| Crystal | Space group | System | expt. | Functional | Result |
|---|---|---|---|---|---|
| zirconium chloride (Zr2Cl3) | P-3m1 | - | - | r²SCAN+rVV10 | formation energy per atom -1.86 eV/atom |
| BiSbTe3 | R3m | - | - | HSE06 | calculated band gap Eg 0.64 eV |
| cesium gallium telluride (CsGa5Te8) | I-4m2 | temperature: 600, bands: hse06, carriers: holes, doping: 19 | - | AMSET without the carriers' screening of phonons (r²SCAN's bands fitted to HSE06's, with spin-orbit coupling) | μp at 600 K from AMSET 6 cm2/V·s; AMSET-calculated p-type mobility at 600 K along the axis with the second-highest mobility 6 cm2/V·s; Fröhlich scattering fraction for holes in the impurity-free crystal at 600 K 93 %; hole POP scattering rate at 600 K (undoped crystal) 209.3 per ps; hole drift mobility μ computed using AMSET at a carrier density of 10¹⁹ cm⁻³ and 600 K 6 cm2/V·s; hole conductivity σp from AMSET (10¹⁹ holes/cm³, 600 K) 9 S/cm |
| Ta9Ir8AuGa2Ge7 | P3m1 | (11-20) facet | - | r2SCAN | surface energy γ 2.55 J m-2 |
| sodium lithium magnesium telluride (NaLiMgTe2) | P3m1 | - | - | r²SCAN+rVV10 | cell volume per atom 27.7 Å3/atom |
| La-Y-Cd compound La6YCd | P-62c | - | - | r2SCAN | formation energy per atom -0.07 eV/atom |
| manganese molybdenum oxide (MnMoO4) | I4_1/a | - | MnMoO4 (α, C2/m): density = 4.02 g/cm³ | r²SCAN+U | ρ 5.19 g/cc; energy relative to competing phases 38 meV atom⁻¹ |
| MgMnGe2O6 | R3 | - | - | r²SCAN+U | ρ 5.28 g/cc; energy relative to competing phases 17 meV atom⁻¹ |